DFT results

Calculations on Ir2SnGeSe8 in P-1 with LDA (remark: doubtful: it includes the strain energy of another functional's geometry) yield an energy of mixing from IrSnSe4 and IrGeSe4 in the C2/m structure of 5.884 meV/atom.